Zr3TiV4Ge4 (space group I4mm) | r²SCAN | formation energy -0.71 eV/atom
Al4N2PAs (space group I-42m) | r²SCAN | formation energy -0.79 eV/atom
Ba2PSbO6 (space group Fm-3m) | GGA-PBEsol | formation energy -2.22 eV/atom
BeAg2SnTeSe3 (space group P1) | SOGGA | formation energy -0.26 eV/atom
InGaNBi (space group P3m1) | rMS-RPBEl | formation energy 0.28 eV/atom
LaNi3Ag2 (space group Cmmm) | HSE06 | formation energy -0.10 eV/atom
ScGa3Al4N8 (space group P3m1) | GGA-PBEsol | formation energy -1.14 eV/atom
TaCu2Al (space group P4/mmm) | PET-OMat-S (machine-learned potential) | formation energy -0.12 eV/atom
BaAg2Si2 (space group I4/mmm) | PET-OMAD-S (machine-learned potential) | formation energy -0.30 eV/atom
AuGaSe2 (space group P42/m) | PBEsol+D3 | formation energy -0.20 eV/atom
TiMo2Al2 (space group P4/mbm) | MACE-MPA-0 (machine-learned potential) | formation energy -0.16 eV/atom
La2InGaO6 (space group R-3) | r²SCAN | formation energy -2.85 eV/atom